Compound, Space group, Functional, Remark, Formation energy [eV/atom]
BeZnTe2, Pmc21, r2SCAN meta-GGA, -, -0.50
Tl2SbBi, I-42d, r2SCAN+rVV10, -, 0.18
magnesium cadmium zinc sulfide MgCdZn2S4, I-42m, HSE06 hybrid DFT, -, -1.06
Cu8Ga intermetallic, I4/mmm, HSE06 hybrid DFT, -, -0.06
SnGe2Si5, R3m, optB86b-vdW, doubtful: it includes the strain energy of another functional's geometry, 0.08
Sc2AsTe, R-3m, DFT (PBEsol), -, -1.37
SnCd2SiAs4, I-4, DFT-LDA, -, -0.08
Hg2Cd3SSe4, R3m, r2SCAN+rVV10+SOC, -, -0.55
Pd2InGa intermetallic, P4/mmm, RPA@r2SCAN, -, -0.61
Fr4ZnAsP, R3m, optB86b-vdW, -, -0.40
silver platinum silicide AgPt2Si, C2/m, DFT (PBEsol), -, -0.32
lanthanum lutetium sulfide LaLuS2, R3m, PET-OMat-S (machine-learned potential), -, -1.99